Calculated properties

With MACE-MPA-0 (machine-learned potential), we obtain for LaCo3Pd2 [Cmmm, no. 65] (ε_[010] = -2%, uniaxial) a volume of 16.6 Å³/atom.
Calculations on Mn2NiPt9 [P-3m1, no. 164] (+0.8% (0001) biaxial strain) with DFT (PBEsol) yield a calculated band gap of 0.00 eV.
Calculations on L21 MnFe2Ga [Fm-3m] with DFT (PBEsol) (remark: not the ground state) yield a lowest optical phonon at the zone centre (negative if imaginary) of 234.3 cm⁻¹.
Calculations on CsAcSe2 [P63/mmc, no. 194] (+0.8% (11-20) biaxial strain) with optB86b-vdW yield a calculated band gap of 2.37 eV.
Calculations on Pd8TeS [P-4, no. 81] (under biaxial strain of -2.4% in the (001) plane, other dimensions fixed) with HSE12s yield a density of states within about 0.2 eV of the Fermi level of 0.322 states/eV per atom, an energy relative to the unstrained cell of 19.29 meV/atom and a mean in-plane stress, positive in tension of -8.749 GPa.
Calculations on Rh2In2Sn [P-3m1, no. 164] with PET-MAD-S 1.6 (machine-learned potential) yield an elastic constant C44 of 49.53 GPa, a Poisson's ratio (Hill average) of 0.323, a longitudinal speed of sound in a polycrystal of 4.385 km/s, a transverse speed of sound in a polycrystal of 2.243 km/s and an elastic Debye temperature of 279.5 K.
With r2SCAN meta-GGA, we obtain for B3As2Sb [I-4m2, no. 119] (-2% (001) biaxial strain) a lattice constant a of 3.425 Å, a lattice constant c of 15.03 Å, a density of 5.729 g/cm³, a mean distance to the nearest neighbour of 2.098 Å, a shortest distance from As to its first shell of neighbours of 2.073 Å and a longest distance from As to its first shell of neighbours of 2.086 Å.
With SevenNet-0 (machine-learned potential), we obtain for NiCu3Al2 [Cmmm, no. 65] a volume of 12.5 Å³/atom.
Calculations on Sr3La3P3TeSe2 [Cm, no. 8] with optB88-vdW (remark: doubtful) yield an electron effective mass of 0.38 m_e.
With DFT (PBEsol), we obtain for Ag4SiGeTe6 [Cm, no. 8] a volume of 29.9 Å³/atom.
Calculations on BaAuGe3 [I4mm, no. 107] with SevenNet-l3i5 (machine-learned potential) yield a shear modulus (Hill average) of 13.57 GPa, a Young's modulus (Hill average) of 37.76 GPa, an elastic constant C11 of 78.44 GPa, an elastic constant C12 of 50.00 GPa, an elastic constant C13 of 47.46 GPa and an elastic constant C33 of 76.30 GPa.
Calculations on LiGaSeS [I212121, no. 24] (+0.75% (001) biaxial strain) with HSEsol yield a calculated smallest direct gap of 3.666 eV, an energy relative to the unstrained cell of 0.324 meV/atom and a mean in-plane stress, positive in tension of 0.322 GPa.
Calculations on Cu2CoBr4 [I-42m, no. 121] with BEEF-vdW (remark: doubtful) yield a hole mass (harmonic mean over directions) of 1.739 m_e.
Calculations on FeRu3Ga12 [Amm2, no. 38] with HSE06 hybrid DFT yield a calculated band gap of 0.78 eV.
Experimentally, unstrained NbN (phase not stated) has a band gap of 0 eV (a metal, no gap). With TPSS, we obtain for δ′-NbN [P63/mmc, no. 194] (ε_[1-100] = +1.5%, uniaxial) a calculated band gap of 0.00 eV.
Calculations on WTi2Si6 [C222, no. 21] with DFT-LDA (remark: doubtful: it includes the strain energy of another functional's geometry) yield a formation energy of -0.60 eV/atom.